Simulation summary

Calculations on Cs2 Ge1 Te4 Zn1 in I-42m, No. 121 (in the Cs2ZnSnTe4 lattice) with HLE17 yield a calculated smallest direct gap of 1.525 eV.

With HSE06, we obtain for Fe2P2O7 in C2/m (remark: doubtful: the run may have ended in a false, metastable or unconverged electronic or spin state) a calculated band gap of 1.00 eV.